DFT results

PET-OMat-S (machine-learned potential) predicts that In2GaAl3P6 (P3m1) has a heat of formation of -0.4 eV/atom.
r²SCAN predicts that CsZn4P2As (P4/mmm) has a heat of formation of -0.4 eV/atom.
HISS gives WMnAl (I4mm) (on the lattice of CrMnAl) (remark: without LO-TO splitting) a highest Γ-point phonon frequency of 473 1/cm.
r²SCAN gives TiMo6 (R-3m) (at the lattice parameters of VMo6) a mean nearest-neighbor separation of 2.674 Å and an average nearest-neighbor distance at the 8-coordinate Ti site of 2.720 Å.
HSE06+D3(BJ) gives TiMoS2Te2 (P3m1) a bulk elastic modulus of 59 GPa.
r²SCAN predicts that ordered Ba0.125Sr0.875Sn2 (Pm) has a mean atomic volume of 34 Å3/atom.
r²SCAN gives CsYSnCl6 (P312) (ε_biax = -0.75% in the (0001) plane) a total energy per atom referenced to zero strain of 0.306 meV per atom and a mean in-plane stress (negative in compression) of -0.183 GPa.
r²SCAN predicts that In3PAsSb (Cm) has a lowest ω_opt(Γ) (< 0 if imaginary) of 32.82 1/cm.